Simulation summary

Q: What does ωB97M-V//ωB97X-D3(BJ) give for the gas-phase dissociative ionization e⁻ + Ta(NtBu)H → Ta(NtBu) + H⁺ + 2 e⁻ (remark: not checked against measurements; a ground state's spin is unsure; spin-contaminated; lacks the spin-orbit correction)?
A: The thermochemical threshold at 0 K is 16.12 eV.

Q: What does r2SCAN+rVV10 give for the reaction O-H* + Ru(dmbd)(CO)3 → O-Ru(CO)3(dmbd·H)* (Ru(dmbd)(CO)3 = tricarbonyl(2,3-dimethylbutadiene)ruthenium) on amorphous WO₃, OH coverage 4.1 nm⁻² (native WOx model) (in-plane cell area 1.46 nm²) (remark: this method missed its lab check on barriers; a lower path may exist; one patch of a glass that a learned potential made)?
A: The Ea from the adsorbed state is 0.75 eV and the apparent activation energy relative to the separated reactants is -0.09 eV.

Q: What does r²SCAN give for Sn on Si's site next to interstitial O in α-quartz SiO2 in P3221 (charge 0, C1 symmetry)?
A: The O-O bond distance at the defect site is 1.514 Å and the net μ_spin is 0 μB.

Task: estimate the HSE result for an O atom (bonded to 2 Si at 1.62 to 1.63 Å with an angle of 125°; 5.0 Å into the amorphous SiO2 from the interface at the Si face (0001) of 4H-SiC) in a stack of model 3 of a 4H-SiC slab with SiO₂-covered polar surfaces (remark: one small model of the interface).
Answer: IAO partial charge on O in the ground state -0.93 e

Task: estimate the HSE result for an O atom (bonded to 1 Si at 1.60 Å and 2 Hf at 2.21 to 2.35 Å; 0.2 Å into the amorphous Hf0.5Zr0.5O2 from the SiO2/Hf0.5Zr0.5O2 interface nearest the channel's upper face) in a stack of Si(001)/SiO₂/Hf₀.₅Zr₀.₅O₂ stack (remark: one small model of the interface).
Answer: IAO partial charge on O in the ground state -0.88 e

Task: estimate the ωB97M-V/SMD//B3LYP-D4 with no outer waters result for [Mn(C₂H₃O₂)(H₂O)₄]+ (solvent: water) (distorted octahedral, sextet, ligand bound by 2 carboxyl O; ligand, in any protonation state: acetate).
Answer: HOMO level -9.389 eV, LUMO energy (may be a diffuse state) 0.424 eV, solvation energy ΔE_solv in implicit solvent -366.1 kJ/mol and dipole moment in the center-of-mass frame 14.68 D

Task: estimate the ωB97M-V with measured sublimation enthalpies and rev-vdW-DF2's formation energy of the solid result for the reaction 3 Rh(acac)(CO)2(g) + 4 SiH4(g) → Rh3Si4(s) + 3 CH3CCH(g) + 3 CH2CO(g) + 6 CO(g) + 13/2 H2(g) + 3 H2O(g) (acac: acetylacetonate) (remark: this method missed its lab check).
Answer: ΔrH(298 K) 3.38 eV

Task: estimate the LAK on r2SCAN geometries result for an O atom (neighbours Ga at 1.96 Å (which has 5 O), Zn at 2.04 Å (4 O), Zn at 2.10 Å (5 O), In at 2.17 Å (6 O); 2.57 Å from the defect) at interstitial H (charge 0; as H on metal; nearest metals Zn at 1.7 Å, Zn at 1.8 Å, Ga at 2.9 Å, Zn at 3.4 Å and Zn at 3.5 Å) in InGaZnO₄ quenched into the amorphous state at 3 K ps⁻¹ (remark: a learned potential made the glass; this form is never the stable one in HSE06).
Answer: s-projected atomic spin population (PAW sphere) 0.002 electrons and p-projected spin density integrated over the atomic PAW sphere 0.059 electrons

Q: What does BEEF-vdW on rescaled rev-vdW-DF2 geometries give for substitutional I on one Al site 5.3 Å below the Al-terminated Al₃Ta(110) surface (remark: the same calculation in rev-vdW-DF2 missed its lab check on pure metals)?
A: The incorporation energy of I in place of Al (I supplied by gaseous HI minus ½ H₂, displaced atom going to crystalline Al) is 4.32 eV.

Q: What does rev-vdW-DF2 give for the conversion of adsorbed CHCCHCHCHO and adsorbed oxygen into adsorbed CHCCHCHCO and adsorbed OH on Mo(110)?
A: The C–H distance in the transition state, breaking bond is 1.59 Å, the d(H–O) at the transition state for the incipient bond is 1.29 Å, the ν_imag of the transition state (magnitude, slab frozen) is 1585 cm^-1, the transition-state net Bader charge of the adsorbate is -2.99 e and the ΔZPE‡ (forward) is -0.12 eV.

Q: What does r²SCAN give for a TiN(001)/a-Al₂O₃/TiN(001) sandwich structure with 5.2 additional oxygen atoms per square nanometre (remark: one small model of the interface)?
A: The ΔN_Bader/A of the electrode (positive for electrons gained) is -5.11 per nm².

Task: estimate the HSE06-D3(BJ)//r2SCAN+rVV10 result for tetrakis(dimethylamido)hafnium adsorbed on a full inhibitor layer of bis(dimethylamino)dimethylsilane (bound by SiMe2(NMe2)2 + H* → SiC4H12N* + C2H7N; 2.0 per nm²), less one molecule per cell, on β-Si₃N₄(0001) surface with OH and NH densities of 6.0 and 6.0 nm⁻², respectively (in-plane cell area 1.50 nm²) (remark: not checked against measurements; the slab has a lower form).
Answer: energy change on adsorption of the intact molecule (negative if bound) -1.21 eV

Task: estimate the transition-state theory on ωB97M-V//r2SCAN+rVV10 result for HfI4 adsorbed on a full inhibitor layer of ethanol (bound by EtOH + OH* → C2H5O* + H2O; 5.9 per nm²) on amorphous HfO2 with 6.7 OH per nm² (1.19 nm² cell, gas at 10 Pa) (remark: not checked against measurements; one patch of a glass that a learned potential made; with estimated vibrations).
Answer: log10 of the equilibrium fractional coverage by the intact molecule at 250 °C, ignoring reactions -6.5

Q: What does scalar-relativistic Hartree-Fock give for an isolated pair of neutral P and Ti atoms (lowest electronic state found, head-on collision, by centre-of-mass energy) (remark: not checked against measurements)?
A: The minimum internuclear distance at a collision energy of 3 eV is 1.800 Å, the minimum internuclear distance at a collision energy of 10 eV is 1.498 Å, the minimum internuclear distance at a collision energy of 30 eV is 1.218 Å, the minimum internuclear distance at a collision energy of 100 eV is 0.939 Å, the minimum internuclear distance at a collision energy of 300 eV is 0.692 Å and the minimum internuclear distance at a collision energy of 1000 eV is 0.4479 Å.

Q: What does HSE give for Cu substituting for Hf in ordered Hf₀.₅Zr₀.₅O₂ in Pc, #7 (polar orthorhombic phase, Hf and Zr in alternate (001) planes, charge +1, spin 2, about C1 symmetry, nucleus: Zr with 7 O at 2.04 to 2.30 Å, 3.62 Å from the atom with the most spin) (remark: not checked against measurements; this charge is never the stable one; a lower, rearranged state exists)?
A: The ⁹¹Zr quadrupole coupling constant CQ is 20.2 MHz and the quadrupole asymmetry parameter is 0.82.

Q: What does B2GP-PLYP-D3(BJ)//ωB97X-D3(BJ) give for the gas-phase dissociative electron attachment e⁻ + GeMe2Et → GeMeEt + CH3⁻ (remark: not checked against measurements)?
A: The thermochemical threshold at 0 K is 2.10 eV.